Computed values

Formula  Space group  Case  Functional  Remark  Result
P₃Ta₂V  P-6, hexagonal  -  PBE  -  density of states within about 0.2 eV of the Fermi energy 0.486 states/eV per atom
RuSiZr  P-62m, hexagonal  -  PBE  -  density of states within about 0.2 eV of the Fermi energy 0.461 states/eV per atom
alpha-molybdenum diboride  P6/mmm, hexagonal  -3% biaxial strain in the (0001) plane, other dimensions held  r²SCAN  -  density of states within about 0.2 eV of the Fermi energy 0.447 states/eV per atom; mean magnitude of the group velocity on the Fermi surface 7.092 10⁵ m/s; energy relative to the unstrained structure 40.72 meV/atom; average in-plane stress (tensile positive) -26.38 GPa
Pb₃Si₃Sn₂  Pm, monoclinic  -  PBE  doubtful: it relaxed to a cell whose proportions differ from the given one's by over 8%  density of states within about 0.2 eV of the Fermi energy 0.372 states/eV per atom
ordered Ti₀.₅Zr₀.₅SSe  -  sheet  PBE  doubtful  density of states within about 0.2 eV of the Fermi energy 0.100 states/eV per atom
AgCl₂F₂In  P4mm, tetragonal  -  PBE  -  density of states within about 0.2 eV of the Fermi energy 0.187 states/eV per atom
Co₃NiSi₄  R3, rhombohedral  -  PBE  -  density of states within about 0.2 eV of the Fermi energy 0.402 states/eV per atom
cupric oxide (CuO)  -  sheet, +2.4% uniaxial strain in its plane, at right angles to a shortest lattice vector  LDA  -  density of states within about 0.2 eV of the Fermi energy 0.456 states/eV per atom; uniaxial stress (tension positive) 1.968 N/m
NiSc  Pm-3m, cubic  -3% biaxial strain in the (001) plane  r²SCAN  doubtful: the k-mesh, or the interpolation on it, may be too coarse  density of states within about 0.2 eV of the Fermi energy 0.618 states/eV per atom
Co₃Cu₃Ni₄  P3m1, trigonal  -  AM05  -  density of states within about 0.2 eV of the Fermi energy 0.964 states/eV per atom; spin polarization P close to the Fermi level -57.72 %; highest spin moment of any atom 1.724 μ_B
ScTaN2  P63/mmc  +2.25% shear strain between [11-20] and [0001]  PBEsol  -  density of states within about 0.2 eV of the Fermi energy 0.018 states/eV per atom; energy relative to the unstrained structure 3.511 meV/atom; shear stress 4.673 GPa
Ge₂Ni₆P  P-62m, hexagonal  -1% biaxial strain in the (0001) plane  r²SCAN  -  density of states within about 0.2 eV of the Fermi energy 0.223 states/eV per atom
copper indium oxide (CuInO₂)  P3m1, trigonal  +1% uniaxial strain along [0001]  PBEsol  -  density of states within about 0.2 eV of the Fermi energy 0.430 states/eV per atom; mean magnitude of the group velocity on the Fermi surface 1.940 10⁵ m/s; energy relative to the unstrained structure 0.175 meV/atom; uniaxial stress σ (positive in tension) 0.736 GPa
Ga₂LiSc₂  P4/mbm, tetragonal  +2.4% biaxial strain in the (100) plane  r²SCAN  doubtful: the k-mesh, or the interpolation on it, may be too coarse  density of states within about 0.2 eV of the Fermi energy 0.715 states/eV per atom
B₄CdOs₄Pb  Cmmm, orthorhombic  on the lattice of Fe4CdB4Pb  PBE  -  density of states within about 0.2 eV of the Fermi energy 0.385 states/eV per atom
Al₄IrPt₃  R3, rhombohedral  -  LAK  -  density of states within about 0.2 eV of the Fermi energy 0.428 states/eV per atom